{"formula": "Pb3ZnS3Te", "sg": "R3m", "xc": "HSE06", "theoretical lowest direct bandgap [eV]": 2.197}
{"formula": "HfTiWC2", "sg": "R3m", "xc": "N12", "volume [Å³/atom]": 12}
{"formula": "Cu3Al3SeS5", "sg": "P31m", "xc": "PBEsol", "remark": "without LO-TO splitting", "maximum zone-center phonon frequency (no LO-TO splitting) [cm-1]": 498}
{"formula": "Nb3V2Ge", "sg": "Cmmm", "xc": "r2SCAN", "average bond length from Nb to its 8 closest atoms [Å]": 2.750}
{"formula": "BaPtZnIn", "sg": "R3m", "xc": "r2SCAN", "basal-plane ρλ [10⁻¹⁶ Ω m²]": 18.70, "ρ0λ along c [10⁻¹⁶ Ω m²]": 74.07}
{"formula": "Co9Al2Ga", "sg": "Immm", "xc": "HSEsol", "remark": "doubtful: the cell isn't fully relaxed", "volume [Å³/atom]": 11}
{"formula": "Si3C", "sg": "R3m", "case": "at 10 GPa", "xc": "vdW-DF2", "volume [Å³/atom]": 15}
{"formula": "SrInGeH", "sg": "P3m1", "xc": "PBEsol", "Hill shear modulus [GPa]": 33.21, "Young's modulus E in the Hill approximation [GPa]": 80.04, "elastic stiffness coefficient c11 [GPa]": 117.4, "elastic stiffness coefficient c12 [GPa]": 34.87, "elastic stiffness coefficient c13 [GPa]": 21.29}
{"formula": "Ba3SrCd2Sb4", "sg": "Cm", "xc": "SevenNet-0 (machine-learned potential)", "volume [Å³/atom]": 37}
{"formula": "CaMg2PAs", "sg": "P3m1", "xc": "r2SCAN", "volume [Å³/atom]": 22}
{"formula": "LaScNiCu", "sg": "Amm2", "xc": "PBEsol", "intrinsic resistivity at 300 K [μΩ-cm]": 51}
{"formula": "GaInNAs", "sg": "Pmn21", "case": "-2% biaxial strain in the (001) plane", "xc": "r2SCAN", "volume [Å³/atom]": 18}